Simulation summary

Q: What does GGA-PBEsol give for SbSr2(100) surface (space group I4/mmm, tetragonal) (thickness t = 12.4 Å)?
A: The surface energy per unit area is 0.55 J m⁻².

Task: estimate the HSE result for Hg2MgSSe2(010) surface (space group Cmc2_1, orthorhombic) (thickness t = 10.9 Å).
Answer: surface energy per unit area 0.26 J m⁻²